Simulation summary

* Co4Pt5Ni (P4/mmm), (110) surface, 7.5 Å film: DFT-PBEsol net magnetic moment 1.02 μB/atom